Calculated properties

Crystal & Symmetry & Functional & Vanadium 3d occupation number per atom & Occupied V 3d band centre relative to the VBM [eV] & Sulfur 3p occupation number per atom & Occupied S 3p band centre relative to the VBM [eV] & Chlorine 3p occupation number per atom & Occupied Cl 3p band centre relative to the VBM [eV] \\
\hline
V$_3$SCl$_7$ & Cm & r²SCAN+U+rVV10 & 3.4 & -1.99 & 4.6 & -2.01 & 5.4 & -3.08 \\